Calculated properties

formula  symmetry  theory  remark  highest-frequency Γ mode without LO–TO splitting [1/cm]
tantalum diboride (TaB2)  R-3m  PET-OMat-S (machine-learned potential)  without LO-TO splitting  873
Zr4AuIn3  P4/mmm  HSE06  without LO-TO splitting  189
Ge4SeTe3  Cm  SG4  without LO-TO splitting  180
CoRu2Pd3  R32  SevenNet-0 (machine-learned potential)  without LO-TO splitting  194